titanium disilicide (Fddd), niobium atoms randomly occupying titanium lattice sites, 6.2 defects per 100 lattice sites, i.e. 19% of the Ti sublattice; PBEsol; typical spacing from one niobium atom to the closest other niobium atom 4.20 Å; typical separation of Nb from its nearest Ti neighbour 3.18 Å; typical separation of Nb from its nearest Si neighbour 2.57 Å; typical spacing from one titanium atom to the closest other titanium atom 3.19 Å; typical separation of Ti from its nearest Si neighbour 2.53 Å; typical spacing from one silicon atom to the closest other silicon atom 2.51 Å